Calculated properties

PET-OMat-S (machine-learned potential) predicts that Sc₃CuGaAl₂Ge₂ [Amm2] has a bulk modulus B0 of 89 GPa. DFT (r2SCAN) predicts that K2Tl3InBr6 [C2] has a minimum first-shell coordination distance d_min of Br of 3.285 Å and a distance from bromine to the furthest atom in its first coordination sphere of 3.375 Å.